First-principles data

1. KHfSb (P4/nmm), start: r²SCAN: G0W0@r²SCAN τe at 2 eV (G₀W₀) 3.8 fs, hot-electron inelastic mean free path at 2 eV calculated with G0W0 0.9 nm, inelastic lifetime τ of 2 eV holes in the G0W0 approximation 6.3 fs, G0W0 hole inelastic mean free path at 2 eV 1.4 nm, hot-electron inelastic mean free path at 5 eV calculated with G0W0 0.5 nm
2. cubic ordered Hg0.25Zn0.75 (Pm-3m): G0W0@r²SCAN τe at 2 eV (G₀W₀) 15.5 fs, hot-electron inelastic mean free path at 2 eV calculated with G0W0 24.8 nm, hot-electron inelastic mean free path at 5 eV calculated with G0W0 5.4 nm, inelastic lifetime τ of 2 eV holes in the G0W0 approximation 14.5 fs, G0W0 hole inelastic mean free path at 2 eV 21.3 nm
3. Pd3Cu12Si4 (I-43d), start: r²SCAN: G0W0@r²SCAN τe at 2 eV (G₀W₀) 14.6 fs, hot-electron inelastic mean free path at 2 eV calculated with G0W0 6.7 nm, inelastic lifetime τ of 2 eV holes in the G0W0 approximation 16.6 fs, G0W0 hole inelastic mean free path at 2 eV 0.9 nm, hot-electron inelastic mean free path at 5 eV calculated with G0W0 1.6 nm
4. hexagonal CdCu4Sn (P63mc): G0W0@r²SCAN τe at 2 eV (G₀W₀) 17.7 fs, hot-electron inelastic mean free path at 2 eV calculated with G0W0 14.9 nm, hot-electron inelastic mean free path at 5 eV calculated with G0W0 3.5 nm, inelastic lifetime τ of 2 eV holes in the G0W0 approximation 23.2 fs, G0W0 hole inelastic mean free path at 2 eV 3.9 nm